Formula; Space group; System; Theory; Remark; E_surf [J m⁻²]
aluminum sulfide AlS; R3m; (11-20) surface; r2SCAN meta-GGA; -; 0.87
CaNiIn4 intermetallic; Cmcm; (112) surface, spin-unpolarized; r2SCAN+rVV10; -; 0.95
cobalt zinc germanide Co2ZnGe; Fm-3m; (331) surface; r2SCAN meta-GGA; -; 1.68
MgTa2N3; P63/mcm; (11-20) surface; r2SCAN meta-GGA; -; 2.38
copper silicide Cu5Si2; Cmcm; (010) surface; r2SCAN+rVV10; -; 1.43
Ba4In2Se5Te2(211) surface; P4/mbm; -; r2SCAN+rVV10; -; 0.60
Ca2FeIrO6; P21/c; (010) surface; r2SCAN meta-GGA; may be polar; 1.34
rhodium boride Rh7B3; P6_3mc; (10-10) surface; r2SCAN meta-GGA; -; 2.18
NaGd4S5; Immm; (001) surface; r2SCAN meta-GGA; -; 0.86
HfVMo intermetallic; Imma; (013) surface; r2SCAN meta-GGA; -; 2.63
yttrium bismuth sulfide Y4BiS2; Cmcm; (001) surface; r2SCAN meta-GGA; -; 1.00
scandium titanium nitride Sc4TiN4; I4/m; (001) surface; r2SCAN meta-GGA; -; 1.37
Ni4GeSi3; P21/m; (012) surface, no spin; r2SCAN meta-GGA; -; 1.58
Nb2NiSi2; C2/m; (311) surface, no spin; r2SCAN meta-GGA; -; 2.49
BCu2InSe4(102) surface; I-4; -; r2SCAN+rVV10; -; 0.53
nickel cobalt sulfide NiCoS4; P2_1/c; (100) surface; r2SCAN meta-GGA; -; 0.56
BeCr2O4; Pnma; (100) surface; r2SCAN+U; -; 2.12
barium bismuth oxide BaBi2O4; C2/m; (100) surface; r2SCAN meta-GGA; -; 0.06
Ti4Co25 intermetallic; I-43m; (211) surface; r2SCAN meta-GGA; -; 2.51
ZnWO4; P2/c; (010) surface; r2SCAN meta-GGA; -; 0.47
MgIrIn5 intermetallic; P4/mmm; (201) surface; r2SCAN meta-GGA; -; 0.62
Ho3AlS6; Cmc21; (221) surface; r2SCAN+rVV10; -; 0.78
manganese copper antimonide MnCuSb2; P-3m1; (02-21) surface; r2SCAN meta-GGA; -; 0.72
ZrW7; Im-3m; (211) surface; r2SCAN meta-GGA; -; 3.40
copper magnesium tin telluride Cu2MgSnTe4; I-42m; (101) surface; r2SCAN+rVV10; -; 0.53
barium thorium telluride Ba3ThTe7; Imm2; (010) surface; r2SCAN+rVV10; -; 0.43
neodymium rhodium palladium boride Nd2Rh2Pd4B; P4/mmm; (111) surface; r2SCAN meta-GGA; -; 1.66
TiP-type AsHf(10-12) surface; -; -; r2SCAN meta-GGA; -; 1.41
hafnium telluride HfTe4; P4/mcc; (110) surface; r2SCAN+rVV10; -; 0.29
Cs2KMoF6; Fm-3m; (111) surface; r2SCAN+U; -; 0.37
copper indium aluminum selenide Cu2InAlSe4; I-4; (110) surface; r2SCAN meta-GGA; -; 0.88
LaMnO6SbSr(001) surface; Pc; -; r2SCAN meta-GGA; may be polar; 1.26